Computed values

| Crystal | System | Method | Remark | Mean initial-state Ge 2p binding-energy shift (relative to the mean line inside the Si0.75Ge0.25) [eV] | Lowest initial-state Ge 2p binding-energy shift (relative to the mean line inside the Si0.75Ge0.25) [eV] | Highest initial-state Ge 2p binding-energy shift (relative to the mean line inside the Si0.75Ge0.25) [eV] |
|---|---|---|---|---|---|---|
| HfO<sub>2</sub>/SiO<sub>2</sub> gate stack on Si<sub>0.75</sub>Ge<sub>0.25</sub>(001) biaxially strained to Si | model's 12 Ge atoms bonded to three Si and one Ge in the Si0.75Ge0.25 in a stack | PBEsol on HSE06 geometries | atoms' shifts narrowly missed their lab check; one small model of the interface; the alloy is an ordered stand-in | -0.05 | -0.30 | 0.09 |